Calculated properties

(0001) face of β-Si₃N₄ bearing 6.0 NH₂ and 6.0 NH per 100 Å², reaction N-H* + AlMeCl2 → N-AlCl2* + CH4 (first ligand exchange), calculated in a cell of 1.50 square nanometers by HSE06-D3(BJ)//r²SCAN+rVV10 with a ωB97M-V cluster correction (remark: r2SCAN+rVV10 missed its lab check on barriers) → barrier height ΔE‡ referenced to the adsorbed reactant state 1.81 eV, ETS relative to the separated reactants -0.37 eV, Ea,rev (from adsorbed products) 1.23 eV
hydroxylated bixbyite Y₂O₃(111) with 3.1 bridging OH/nm², reaction O-H* + WF6 → O-WF5* + HF (first ligand exchange), cell cross-section 1.94 nm² parallel to the surface by HSE06-D3(BJ)//r²SCAN+rVV10 (remark: r2SCAN+rVV10 missed its lab check on barriers; a higher saddle may lie on the way; a more strongly bound state lies off this path; other bonds change too) → forward reaction barrier from the adsorbed state 1.60 eV
clean (1̄11) facet of m-HfO₂, etch step *HfCl + HCl(g) → *HfCl-Cl + H (on 1 O), where Cl is shared with Hf (HCl splitting its H-Cl bond; once the site has reacted with 1 HCl), simulation cell with a 1.31 nm² cross-section parallel to the surface by HSE06-D3(BJ)//r²SCAN+rVV10 (remark: not checked against measurements; a higher saddle may lie on the way; a lower path may exist; the saddle covers only a later part of the step) → activation energy referenced to the starting configuration of the path 0.47 eV, TS energy relative to separated reactants -0.78 eV
Si(110), with one H on each top Si atom, etch step (*Si)(*SiH)2Si• + IF5(g) → (*Si)(*SiH)2SiF + IF4(g) (the dangling bond taking F from IF5), 1.25 nm² cell by HSE06-D3(BJ)//r²SCAN+rVV10 (remark: this method missed its lab check on barriers; semilocal DFT tends to lower or remove radicals' barriers) → ΔE‡ relative to the adsorbed reactants 0.37 eV, barrier height relative to the separated reactants -0.11 eV
H-terminated Si₀.₅Ge₀.₅(100)-(2×1) with one H per dimer atom, etch step (*Si)GeH3 + *Ge-H → *Si + *Ge + GeH4(g) (GeH4 leaving, with a neighbour's H; once the site has reacted with 2 H2), Ge site with initial Ge-H bond lengths of 1.53, 1.53 and 1.54 Å and Ge-Si of 2.40 Å, cleavage of the 2.40 Å bond, 1.22 nm² surface cell by HSE06-D3(BJ)//r²SCAN+rVV10 (remark: r2SCAN+rVV10 missed its lab check on barriers; one random arrangement of the alloy) → activation energy 1.79 eV
bare Ta(110), reaction AlMe3 → AlMe2* + Me* (dissociative adsorption), 1.23 nm² cell by RPBE//r²SCAN+rVV10 (remark: r2SCAN+rVV10 missed its lab check on barriers; a barrierless path may exist; a lower path may exist) → forward reaction barrier from the adsorbed state 0.29 eV, transition state energy with respect to the isolated reactants -0.49 eV, reverse barrier 0.84 eV
unpassivated GaSb(110) surface, etch step *Ga + *SbH2 + HF(g) → *Ga-F + SbH3(g) (HF turning SbH2 into SbH3; once the site has reacted with 2 HF), simulation cell with a 1.58 nm² cross-section parallel to the surface by ωB97M-V//r²SCAN+rVV10 (remark: not checked against measurements; a higher saddle may lie on the way; the reference surface relaxed to a lower form) → intrinsic barrier from the adsorbed state 0.95 eV, TS energy relative to separated reactants 0.48 eV, Ea,rev (from the adsorbed products) 0.23 eV
adsorbate-free α-quartz SiO₂(0001) terminated by siloxane bridges, etch step (*O)SiF3 + HCl(g) → *OH + SiClF3(g) (HCl breaking the last Si-O back bond; once the site has reacted with 3 HF), computational cell spanning 1.44 nm² in the surface plane by RPBE//r²SCAN+rVV10 (remark: r2SCAN+rVV10 missed its lab check on barriers) → ΔE‡ relative to the adsorbed reactants 1.45 eV, barrier height relative to the separated reactants 1.51 eV, reverse barrier height measured from the adsorbed product state 1.46 eV, max(E_later − E_earlier) over all pairs of states on the reaction pathway, desorption included 1.51 eV